FeCo [R3̄m], in the IrCo lattice by LDA (VWN) -> net spin moment 2.1 μB/atom [expt.: unstrained FeCo (phase not stated): saturation moment per atom = 2.4 μB (293 K)]
Ta4OsFe2Ir [R-3m], -3.6% uniaxial strain along [0001], other dimensions held by DFT (PBEsol) -> net spin moment 0.4 μB/atom
AlRuO₃ [Pm3̄m] by DFT (PBEsol) (remark: not the ground state; doubtful: the run may have ended in a false, metastable or unconverged electronic or spin state) -> net spin moment 0.0 μB/atom
cubic SRO by WC -> net spin moment 0.3 μB/atom [expt.: SrRuO3 (orthorhombic perovskite, Pnma): saturation moment per atom = 0.28 μB]
Mn2AsPS6, sheet by SCAN -> net spin moment 0.8 μB/atom
TaV₂MoSe₆ [R3], (0001) in-plane biaxial strain of +2.25%, no out-of-plane cell relaxation by DFT (PBE) (remark: doubtful: the smearing may have much effect on the result) -> net spin moment 0.3 μB/atom
H₂InFeO₄ [Pm] by HSE06 hybrid DFT -> net spin moment 0.0 μB/atom
Fe₅Cu₄Pt [P4/mmm] by optB88-vdW -> net spin moment 1.3 μB/atom